Calculated properties

compound & space group & case & theory & remark & result \\
\hline
Fe4Co3NiAl8 & Pm-3m & - & PBE & doubtful & near-Fermi-level density of states (DOS, window half-width ≈ 0.4 eV) 0.619 states/eV per atom \\
Ni6Co3RuFe2 & Cm & - & AM05 & - & near-Fermi-level density of states (DOS, window half-width ≈ 0.4 eV) 1.429 states/eV per atom; near-EF spin polarization -29.65 %; largest atomic spin magnetic moment 1.964 μB \\
ordered TaAs0.5P0.5 & Imm2 & neutral vacancy on the Ta sublattice (next to 4 As and 2 P), 36-atom supercell & r2SCAN & - & near-Fermi-level density of states (DOS, window half-width ≈ 0.4 eV) 0.333 states/eV per atom \\
Fe2MnGe & R-3m & neutral vacancy on the Mn sublattice, 32-atom supercell & PBE & - & near-Fermi-level density of states (DOS, window half-width ≈ 0.4 eV) 0.847 states/eV per atom; near-EF spin polarization 11.48 %; M_tot per cell 2.989 μB; largest atomic spin magnetic moment 2.522 μB \\
InBP2 & P3m1 & neutral B on the P site (3-fold site), 36-atom supercell & r2SCAN & - & near-Fermi-level density of states (DOS, window half-width ≈ 0.4 eV) 0.130 states/eV per atom \\
WC-type TaC & P-6m2 & - & revPBE & - & near-Fermi-level density of states (DOS, window half-width ≈ 0.4 eV) 0.735 states/eV per atom \\
WSTe & P3m1 & P dopant on a Te site (site 1 of 4), 1 out of 12 & r²SCAN+D3(BJ) & doubtful & near-Fermi-level density of states (DOS, window half-width ≈ 0.4 eV) 0.178 states/eV per atom \\
SnNbBa2O6 & P4/mmm & neutral vacancy on the O sublattice (next to 1 Nb and 1 Sn), 30-atom supercell & PBE & doubtful & near-Fermi-level density of states (DOS, window half-width ≈ 0.4 eV) 0.162 states/eV per atom \\
Cd2Mg2SeTe3 & Pmmm & - & r²SCAN+D3(BJ)-ATM & - & near-Fermi-level density of states (DOS, window half-width ≈ 0.4 eV) 0.117 states/eV per atom \\
Pt7Co6Fe & P4/mmm & - & r2SCAN & - & near-Fermi-level density of states (DOS, window half-width ≈ 0.4 eV) 0.795 states/eV per atom; near-EF spin polarization -61.75 %; largest atomic spin magnetic moment 3.260 μB \\
Co2CuS4 & Fd-3m & - & RPBE & - & near-Fermi-level density of states (DOS, window half-width ≈ 0.4 eV) 0.512 states/eV per atom \\
Rh2CoNiTi2Al2 & Cmmm & - & PBEsol & - & near-Fermi-level density of states (DOS, window half-width ≈ 0.4 eV) 0.794 states/eV per atom; Rh2CoNiAl4–Rh2CoNiTi4 mixing energy (P4/mmm endmembers as reference) -25.25 meV atom⁻¹ \\